First-principles data

HSE gives a pair made of O at the C position and Ti at the Si position (O_{C}–Ti_{Si}) in 4H-SiC (4H polytype, charge -1, spin 1/2, on the hexagonal site of C and the quasi-cubic site of Si, about Cs symmetry, nucleus: C with 3 Si at 1.84 to 1.85 Å and 1 Ti at 2.07 Å, 2.07 Å from the atom with the most spin, mean of 2 alike) a ¹³C hyperfine tensor eigenvalue with the smallest absolute value of -8.17 MHz, an A(¹³C) principal value (second largest in magnitude) of -10.4 MHz, a largest-magnitude principal value of the ¹³C hyperfine tensor of -12.8 MHz and a core contribution to A_iso(¹³C) of 0.78 MHz.
HSE predicts that the Mg–vacancy pair (Mg_{C}–V_{C}) in diamond (C) (charge +1, spin 3/2, about C2h symmetry, nucleus: C with 4 C at 1.53 to 1.55 Å, 2.4 Å from the atom with the most spin, mean of 2 alike) (remark: a state with opposed spins is lower; the ground state is unsure) has a ¹³C hyperfine tensor eigenvalue with the smallest absolute value of 6.66 MHz, an A(¹³C) principal value (second largest in magnitude) of 6.82 MHz, a largest-magnitude principal value of the ¹³C hyperfine tensor of 11.5 MHz and a core contribution to A_iso(¹³C) of -1.52 MHz.